[PBEsol+U] cesium rubidium nickel oxide (CsRbNiO2) (Cmcm) (remark: doubtful: it includes the strain energy of another functional's geometry): mixing enthalpy with respect to I4/mmm Cs2NiO2 and I4/mmm Rb2NiO2 = 6.801 meV atom⁻¹